At the optB88-vdW//rev-vdW-DF2 level, the reaction RuO(PhEt)* → RuO* + PhEt* on Ru(10-11) (PhEt: ethylbenzene) (remark: this method puts whole depositions too far uphill) shows a reaction energy with each species adsorbed separately of -0.34 eV.

According to rev-vdW-DF2, the loss of one H atom from adsorbed CH2 to the Mo(321) surface, leaving CH* and H* (remark: not checked against measurements) has a reaction energy with each species adsorbed separately of -0.69 eV.